GGA-PBE predicts that monoclinic Cr2NiTe4(001) (C2/m, No. 12) (thickness t = 11.9 Å) has a net spin moment of 0.8 μB per atom.
LDA predicts that trigonal NbSe4W (P-3m1, No. 164) has a N(E) within ~0.4 eV of EF of 0.404 states/eV per atom.